DFT results

## MFM capacitor of o-phase (Pca21) Hf0.5Zr0.5O2 (001) with its TaC(001) top and bottom electrodes shorted, 8 cation planes thick, ordered alloy, rock-salt TaC strained to fit the film, abrupt single-domain model, polarization counted from cubic fluorite, at the interface that the polarization points away from
r2SCAN+rVV10 results
remark: not checked against measurements; the electrode is strained by up to 5.3%; the film reconstructed here
number of contacts per unit area between film Zr and electrode Ta atoms: 11.4 per nm²
shortest Zr(film)–Ta(electrode) distance: 3.30 angstrom
average Zr(film)–Ta(electrode) contact distance: 3.51 angstrom